The initial uptake of tetrakis(tert-butoxo)hafnium after the inhibitor acetylacetone (enol) (100 Pa; a full layer wherever it stays) on bare Cu(111) versus amorphous Si3N4 with surface densities of 4.3 nm⁻² NH2 and 4.3 nm⁻² NH (precursor pressure of 10 Pa) was studied in transition-state theory on optB88-vdW//r2SCAN+rVV10 (no better than guessing on published processes) (remark: r2SCAN+rVV10 missed its lab check on sticking probabilities; first steps on ideal surfaces, not a film's selectivity; one patch of a glass that a learned potential made; the limits are for a further step that takes 1 s or no time; the slab has a lower form; this approach missed its lab check on selectivity; uptake on Cu(111) may be too high), where its lower limit of log10 of the uptake-rate ratio Cu(111)/Si3N4 at 150 °C equals 80.4, its lower limit of log10 of the uptake-rate ratio Cu(111)/Si3N4 at 250 °C equals 63.5, its lower limit of log10 of the uptake-rate ratio Cu(111)/Si3N4 at 350 °C equals 51.9, its upper limit of the log10 uptake-rate ratio Cu(111)/Si3N4 at 150 °C equals 90.8, its upper limit of the log10 uptake-rate ratio Cu(111)/Si3N4 at 250 °C equals 74.9 and its upper limit of the log10 uptake-rate ratio Cu(111)/Si3N4 at 350 °C equals 63.4.